With DFT (LDA), we obtain for monoclinic NbSn2Se2S4 (space group C2/m, #12) (remark: doubtful: it includes the strain energy of another functional's geometry) an enthalpy of mixing ΔH_mix from the C2/m end members NbSn2S6 and NbSn2Se6 of 9.770 meV per atom.